DFT results

## Na2AuCoO4 in Pm, under 2 GPa pressure
PBEsol results
magnetic moment: 0.00 μB/atom

## MnSi6 in Cmcm, on the lattice of MnAl6
r2SCAN results
magnetic moment: 0.38 μB/atom

## NpAsTe in P4/nmm
PBEsol results
magnetic moment: 1.19 μB/atom

## V2RuPt3Si4 in P-4m2, under 15 GPa pressure
LAK results
magnetic moment: 0.28 μB/atom

## CoPtPd2 in I-4m2
r2SCAN results
magnetic moment: 0.75 μB/atom

## W3VS7Te in P3m1, FM spin arrangement
rev-vdW-DF2 results
magnetic moment: 0.07 μB/atom

## Sb4MnSe8 in R-3m
HSEsol results
magnetic moment: 0.32 μB/atom

## LaErLi2Si2 in P-3m1
HISS results
magnetic moment: 0.50 μB/atom